zinc metavanadate (space group Amm2) was studied in DFT-PBEsol, where its conduction-band effective mass equals 1.55 mₑ.